formula, space group, system, functional, remark, result
amorphous In-Zn oxide (In:Zn = 1:2), -, "In atom (neighbours O at 2.10, 2.16, 2.20 and 2.37 Å; nearest metal Zn at 2.94 Å; 1.84 Å from the defect) with the most spin in its sphere at an O vacancy (charge +1; the missing O was bonded to 2 In and 2 Zn; nearest metals In at 1.8 Å, Zn at 2.0 Å, In at 2.6 Å, Zn at 3.0 Å and Zn at 3.0 Å)", HSE06 on r2SCAN geometries, not checked against measurements; a learned potential made the glass; this method's Ga and In couplings were 30 to 70% too small in two measured radicals; the isotropic part lacks core polarization; this form is never the stable one in HSE06, isotropic hyperfine interaction with the indium-115 nucleus 2956 MHz; ¹¹⁵In hyperfine coupling tensor principal component (smallest in magnitude) 2862 MHz; principal ¹¹⁵In hyperfine coupling constant of intermediate magnitude 2871 MHz; strongest principal hyperfine coupling to the indium-115 nucleus 3135 MHz
TlBi2, #191, r2SCAN-relaxed structure, r2SCAN + Boltzmann transport with a constant mean free path, "not checked against measurements; without dispersion, so weakly bound layers or chains may lie too far apart; the lattice has imaginary phonons at 295 K in one or more functionals", transverse orbital magnetoresistance Δρ/ρ at Bλ = 100 T nm (averaged over three axes) 1.8 %; transverse orbital magnetoresistance Δρ/ρ at Bλ = 1000 T nm (averaged over three axes) 36 %; three-axis-averaged longitudinal orbital magnetoresistance at Bλ = 100 T·nm 0.56 %; three-axis-averaged longitudinal orbital magnetoresistance at Bλ = 1000 T·nm 8.5 %
heavily doped Ge (Fd-3m) with Al substituting for 1.56% of the host atoms (6.8×10²⁰ cm⁻³), -, "regularly spaced neutral dopants, constrained to the pristine r2SCAN cell, no SO coupling, CBM assigned to the L point", LAK on r2SCAN geometries, not checked against measurements, "VBM shift upon doping, with host-core alignment 0.078 eV; spectral weight PKm(k) of the valence band edge state 98 %; Al character of the VBM 1.4 %; CBM shift upon doping, with host-core alignment 0.061 eV; conduction-band-edge spectral weight after doping 96 %; percentage contribution of aluminum to the conduction band minimum (CBM) 0.4 %"
Al2O3, -, "O knock-on, corundum structure, PKA coordinated by 4 Al, 190-atom supercell, T = 0 K, recoil direction about 3° from [10-10] and 39° from the direction to a bonded neighbor, impact parameter 0.2 Å with the O atom 2.9 Å ahead", r2SCAN molecular dynamics, -, max. KE of any other atom (E_PKA = 11.9 eV) 1.4 eV; max. KE of any other atom (E_PKA = 14.3 eV) 1.6 eV; max. KE of any other atom (E_PKA = 17.2 eV) 2.4 eV; max. KE of any other atom (E_PKA = 20.6 eV) 3.2 eV; max. KE of any other atom (E_PKA = 24.8 eV) 3.4 eV; max. KE of any other atom (E_PKA = 29.7 eV) 3.1 eV
the reaction Ni(Me-amd)* → Ni(CH3NC(CH3)NCH2)* + H* on Ni-terminated δ-Ni2Si(100) (axes b < a < c), -, "Me-amd: N,N'-dimethylacetamidinate", optB88-vdW//rev-vdW-DF2, this method puts whole depositions too far uphill, ΔE_rxn (species adsorbed separately) 0.38 eV
"OH-terminated α-cristobalite SiO2(101), 4.9 single SiOH/nm²", -, "reaction Hf-O-H* + HfCl4 → Hf-O-HfCl3* + HCl (next cycle's ligand exchange; following O-H* + HfCl4 → O-HfCl3* + HCl and then O-HfCl3* + H2O → O-HfCl2(OH)* + HCl and then O-HfCl2(OH)* + H2O → O-HfCl(OH)2* + HCl and then O-HfCl(OH)2* + H2O → O-Hf(OH)3* + HCl; the grafted Hf is bonded to one O and one OH of the surface), in-plane supercell area 1.63 nm²", rev-vdW-DF2//r2SCAN+rVV10, r2SCAN+rVV10 missed its lab check on barriers; a lower path may exist, transition-state energy relative to the adsorbed state 1.15 eV; transition-state energy relative to the separated reactants -0.53 eV; ΔE‡_rev (adsorbed products) 0.11 eV; overall energy barrier including desorption (largest rise from any state to a later one) 1.15 eV
L1_2-type Al3Zr(111) slab with one O atom adsorbed in each surface supercell, -, A = 116 Å² per surface cell, PBEsol + Boltzmann transport, the same calculation in r2SCAN missed its lab check on pure metals; a wider cell would probably scatter more, "fraction of drift momentum lost in surface scattering, 1 - p (0 if specular) 0.552; Δρ·d per surface, thick-film limit 9.52 μΩ cm nm; per-defect diffuse scattering cross section 4.5 Å²; defect contribution to resistivity times film thickness, relative to the clean surface and normalized to 1 defect/nm² 0.77 μΩ cm nm"
Dy2O3, #206, P_i center, HSE, a lower state may be missing; an unsure finite-size correction; the host's gap may be too narrow; this method missed its lab check; 4f levels left out, (5+/3+) thermodynamic transition level above the valence band edge 2.07 eV; (5+/3+) thermodynamic transition level below the conduction band edge 3.40 eV
"bare Mo(110) following chlorine adsorption, 4.8 × 10¹⁴ cm⁻² Cl added", -, 0.84 nm² slab cell, r2SCAN+rVV10, this method missed its lab check on level shifts, work function (WF) 4.54 eV; change in work function from the unmodified surface -0.12 eV
dissociation of adsorbed SiHI3 into adsorbed SiHI2 and adsorbed I on the Si-terminated (021) surface of C49-TiSi2 (indexed with a < c < b), -, -, optB88-vdW//rev-vdW-DF2, the same calculation in rev-vdW-DF2 missed its lab check; the saddle is mainly another motion than the bond's breaking, "forward barrier Ea,fwd, referenced to the adsorbed reactant 0.16 eV; apparent activation energy relative to the gas-phase reactant -0.57 eV"
reaction Co(tmeda)Cl* + Al(CH3)2Cl2* → Co(tmeda)(CH3)Cl* + Al(CH3)Cl2* on Al/Co-terminated CoAl(110), -, tmeda: tetramethylethylenediamine, optB88-vdW//rev-vdW-DF2, "the same calculation in rev-vdW-DF2 missed its lab check; a bond is so stretched that an adsorbate may be little more than its pieces; a pose with a barely broken bond is lower; the barrier may be far too high, as the path may not begin at the reactant's lowest pose; only an estimate, as no saddle converged", activation energy relative to the separately adsorbed reactants 2.80 eV
one added water molecule (whole or as two hydroxyls) in amorphous In2O3, -, "Fermi level at the conduction band minimum, against water vapour", HISS, "a learned potential made the glass; not checked against measurements, and a related check on crystals missed; without dispersion", "standard deviation over sites beside voids of the formation energy (charge 0, as two hydroxyls) 0.34 eV; standard deviation over sites beside voids of the formation energy (charge 0, as a whole molecule) 0.27 eV"